First-principles data

formula & theory & remark & result \\
\hline
GaN–a-Ti$_{0.8}$Ga$_{0.2}$O$_{1.9}$ interface & dielectric-dependent PBE0 & a learned potential made the glass & computed insulator gap 4.83 eV \\
ScPt$_3$ (100)/RbCaF$_3$ (100) & r2SCAN+rVV10 with HSE06 band edges & this method failed a lab check: a barrier's change between two metals on one substrate & electron barrier 2.06 eV; hole barrier 6.66 eV \\
bilayer with MoSSe on top of MoSe$_2$ & r2SCAN+rVV10 & - & binding energy 17.4 meV/Å²; spacing 3.54 Å; interface dipole -0.00633 eV \\
Ir (111)/K$_2$SnCl$_6$ (111) interface & r2SCAN+rVV10 & this method failed a lab check: work of separation & work of separation 0.398 J/m² \\